Simulation summary

Sr₃Lu deposited on a-SiO₂ by r2SCAN meta-GGA (remark: a learned potential made the glass) → Φ_m,eff 2.958 eV, work function of the metal surface exposed by separating the interface 2.511 eV